| formula | theory | remark | activation energy Ea (reference: reactants adsorbed separately) [eV] |
|---|---|---|---|
| the reaction Ru(MeCp)2* + O* → Ru(cyclo[C(CH2)CHCHCHCH])(MeCp)* + OH* on Ru(0001) | RPBE//rev-vdW-DF2 | - | 1.68 |
| Al(CH3)3F_ads + MoF4_ads → Al(CH3)2F_ads + Mo(CH3)F4_ads over Mo(110) | rev-vdW-DF2 | this method missed its lab check | 1.02 |
| Rh(C2H5)(PF3)2* + H* → Rh(PF3)2* + C2H6* on Rh(111) | optB88-vdW//rev-vdW-DF2 | the same calculation in rev-vdW-DF2 missed its lab check | 0.71 |
| the reaction NH2* + O* → NH* + OH* on Si-terminated IrSi(011) (axes b < a < c) | r²SCAN+rVV10//rev-vdW-DF2 | the same calculation in rev-vdW-DF2 missed its lab check; a lower minimum lies just before the saddle | 0.06 |